1. Si in fcc Cu at the Σ = 11 symmetric tilt boundary, GB plane (113), rotation axis [1-10], substituting for Cu 2.2 Å from the boundary plane, one solute atom per 0.85 nm²: r2SCAN (remark: this method missed its lab check) segregation energy from a substitutional site in bulk Cu (negative if bound) -0.02 eV